{"formula": "Rh2TaHf3", "sg": "No. 123", "xc": "DFT (LDA)", "remark": "doubtful: it includes the strain energy of another functional's geometry", "formation energy [eV/atom]": -0.6}
{"formula": "Sb2SeS3", "sg": "No. 8", "xc": "TM", "remark": "doubtful: it includes the strain energy of another functional's geometry", "formation energy [eV/atom]": -0.3}
{"formula": "GaZnIrTi", "sg": "No. 216", "xc": "WC", "remark": "doubtful: it includes the strain energy of another functional's geometry", "formation energy [eV/atom]": -0.5}
{"formula": "Co3Ni", "sg": "R-3m", "xc": "DFT-PBEsol", "formation energy [eV/atom]": 0.0}
{"formula": "Pb3RhMo12", "sg": "No. 202", "xc": "DFT-PBEsol", "formation energy [eV/atom]": 0.3}
{"formula": "V2Nb2S5Te3", "sg": "No. 6", "xc": "rev-vdW-DF2", "formation energy [eV/atom]": -0.8}
{"formula": "Sn2Ti2NbS10", "sg": "No. 12", "xc": "r²SCAN+D3(BJ)", "formation energy [eV/atom]": -1.1}
{"formula": "TiMnPd6Zn8", "sg": "I4/mmm", "xc": "SevenNet-0 (machine-learned potential)", "formation energy [eV/atom]": -0.5}